Calculated properties

Q: What does MACE-MPA-0 (machine-learned potential) give for SrPbMo2O8 in I-4 (+1.6% uniaxial strain along [001])?
A: The energy relative to the unstrained cell is 0.794 meV/atom and the uniaxial stress, positive in tension is 1.044 GPa.

Q: What does r²SCAN+rVV10 give for Hf2WS2Se4 in P3m1 (-2.4% uniaxial strain along [1-100])?
A: The volume is 22.9 Å³ per atom.

Q: What does HSE06+D3 give for InSe in C2/m (-1% biaxial strain in the (100) plane) (remark: doubtful: the k-points may have missed a band edge, or a crossing of bands)?
A: The calculated band gap is 2.03 eV.
Experimentally, unstrained InSe (γ, R3m) has a band gap of 1.29 eV.

Q: What does DFT (r2SCAN) give for ordered Mg0.5Zn0.5S0.5Se0.5 in Pm?
A: The volume is 22.7 Å³ per atom.

Q: What does HSE03 give for Pd8Mn in I4/mmm?
A: The density of states within about 0.2 eV of the Fermi level is 0.485 states/eV per atom, the spin polarisation near the Fermi level is -60.49 % and the largest spin moment on one atom is 4.435 μB.

Q: What does DFT (PBEsol) give for Ga5AlB2N8 in P3m1 (at 3 GPa)?
A: The calculated smallest direct gap is 2.653 eV.

Q: What does DFT (r2SCAN) give for Tl5Br4I in C2/m (+1.5% biaxial strain in the (001) plane)?
A: The volume is 38.8 Å³ per atom.

Q: What does DFT (PBEsol) give for Cs2MnCl5Br in I4mm (spins parallel)?
A: The volume is 29.4 Å³ per atom.